Calculated properties

According to PW91, a (11-20)-oriented surface of trigonal diniobium carbide (Nb2C) in P-3m1, No. 164 (7.8 Å thin film) has a density of electronic states g(E) within roughly 0.2 eV on either side of the Fermi level of 0.618 states/eV per atom.
According to HSE06@PBE, a (010)-oriented surface of monoclinic Cd3SSeTe in Cm, No. 8 (8.7 Å thin film) has a calculated minimum direct band gap of 2.286 eV.
At the SevenNet-l3i5 (machine-learned potential) level, orthorhombic niobium diboride (NbB2) in Cmmm, No. 65 shows a volume per atom of 9.4 Å3/atom.
According to MACE-MPA-0 (machine-learned potential), a v_Mo[0] center in hexagonal B4MoNb in P6/mmm, No. 191 (24-atom supercell, referenced to the pure elements) has an energy of formation of 0.96 eV.
At the DFT (PBEsol) level, orthorhombic ordered Sn0.25Ge0.75O2 in Cmmm, No. 65 shows a lattice constant a of 6.347 angstrom, a lattice constant b of 6.429 angstrom and a c of 5.953 angstrom.
According to DFT (PBE), a (001)-oriented surface of tetragonal Hf2N3Ti in I4/mmm, No. 139 (6.7 Å thin film) has a surface energy of 1.18 J/m2.
According to rigid-ion Morse (force field), orthorhombic ordered Ge0.5Si0.5O2 in Cmmm, No. 65 has a volume per atom of 8.9 Å3/atom.
At the DFT (PBE) level, a Pb_In center (site 3 of 3) in trigonal ordered In0.5Ga0.5P in P3m1, No. 156 (site fraction 1/9) shows a lattice constant a of 4.081 angstrom, a c of 20.00 angstrom, an avg. dopant–NN distance (4 neighbors) of 2.668 angstrom and a relative change in mean atomic volume of 1.554 %.
At the HSE06 hybrid DFT level, tetragonal AgAl2F8Tl in I4/mmm, No. 139 shows a calculated band gap of 4.40 eV.
At the GLLB-SC level, ZnCd3Se4 in I-42m shows a calculated minimum direct band gap of 1.339 eV.
At the DFT (PBE) level, a Cl_i[0] center in cubic ordered AgBr0.75Cl0.25 in Pm-3m, No. 221 (supercell of 32 atoms) shows a calculated largest Eg near the Fermi energy of 0.795 eV and a calculated occupied-unoccupied gap of 0.000 eV.
According to DFT (PBE), a (10-10)-oriented surface of wurtzite cadmium telluride (8.1 Å thin film) has an ionisation energy of 5.33 eV. As measured, CdTe (phase not stated) has an ionisation energy of 5.78 eV (photothreshold).